Al₃B₅N₈ (C2, #5)
functional: rev-vdW-DF2
shortest B nearest-neighbour distance: 1.449 Å
longest B bond length in the first coordination shell: 1.569 Å

B₈CrFe (P2/m, #10)
functional: PBEsol
shortest B nearest-neighbour distance: 1.702 Å
longest B bond length in the first coordination shell: 2.236 Å

SbB7N8 (Cm)
functional: PBE+D3(BJ)
shortest B nearest-neighbour distance: 1.427 Å
longest B bond length in the first coordination shell: 1.473 Å

Fe3CoB4 (Pm)
functional: PBE
shortest B nearest-neighbour distance: 1.797 Å
longest B bond length in the first coordination shell: 1.805 Å

B₅GaN₃Sb₃ (C2, #5)
functional: PBE+D3(BJ)
shortest B nearest-neighbour distance: 1.382 Å
longest B bond length in the first coordination shell: 1.540 Å